Simulation summary

Cd(BF₄)I [C2/m] by r²SCAN+rVV10 => ΔHf -2.43 eV/atom
CsHgPaBr₆ [P3̄1c] by r²SCAN+rVV10 => ΔHf -1.49 eV/atom